First-principles data

## a Si vacancy near the interface of SiO2 on Si(110), 2.9 Å into the Si from interface 1, at a site bonded to 4 Si
HISS results
remark: one site in one model; a nearby site is lower; a lower state of another sort isn't counted; the same calculation in HSE06 missed its lab check
transition level above valence band of Si (+1/0): 0.16 eV

## interstitial hydrogen near the interfaces of a HfO2/SiO2 bilayer dielectric on Si(001), upper (001) Si/SiO2 face, interface 1, 6.5 Å into Si, bonded to 2 Si (charge +1) or 1 Si (charge -1)
TASK results
remark: one site in one model; a metastable level in HSE06; the same calculation in HSE06 missed its lab check
transition level above valence band of Si (0/-1): 0.61 eV